Formula & Space group & Method & Remark & Orientationally averaged effective hole mass (harmonic average) [m0] \\
\hline
BaNb$_2$O$_6$ & C2/m, monoclinic & DFT-LDA & doubtful & 1.177 \\
RbInBr$_6$ & P1, triclinic & HSE06 hybrid DFT & doubtful & 4.128 \\